DFT results

| crystal | space group | case | theory | remark | surface formation energy [J m-2] |
|---|---|---|---|---|---|
| trigonal AlCsFeH6 (2-1-12) | P312 | non-spin-polarized | r²SCAN+rVV10 | perhaps lowered by a distortion | 0.50 |
| Sc4PtAu3 | Im-3m | (321) surface | DFT-r2SCAN | - | 1.31 |
| tetragonal Al6Cu2Ni (105) | I4/mmm | non-spin-polarized | DFT-r2SCAN | - | 1.49 |
| monoclinic Al2As5CuSi2 (111) | C2 | - | DFT-r2SCAN | may be polar | 0.86 |
| cubic Ir6LiNb (110) | Fm-3m | - | DFT-r2SCAN | - | 2.64 |
| tetragonal Cu2HgSiTe4 (101) | I-4 | - | DFT-r2SCAN | - | 0.31 |
| orthorhombic B2CrV (001) | Amm2 | non-spin-polarized | DFT-r2SCAN | - | 3.73 |
| double perovskite AgBr6Cs2Ga (311) | - | - | r²SCAN+rVV10 | - | 0.31 |
| monoclinic PtZn4 (061) | Cm | - | DFT-r2SCAN | - | 1.19 |
| NdCrBeB3 | Cmmm | (001) surface | DFT-r2SCAN | - | 1.88 |
| monoclinic Nb2NiO6 (010) | P21/c | - | r²SCAN+U | - | 1.12 |
| orthorhombic CdCu2S4Si (230) | Pmc21 | - | DFT-r2SCAN | perhaps lowered by a distortion | 0.52 |